LAK on r²SCAN geometries gives an O atom (bonded to 1 In and 3 Zn; 2.86 Å from the defect) at an O vacancy (charge +2; the missing O was bonded to 1 Ga and 2 Zn; nearest metals Zn at 1.9 Å, Ga at 2.1 Å, Zn at 2.6 Å, Zn at 2.8 Å and Zn at 3.3 Å) in a-InGaZnO4 (remark: such values missed their lab check; a learned potential made the glass; the sign means little, as η is near 1) a NQCC C_Q for ¹⁷O of 1.79 MHz.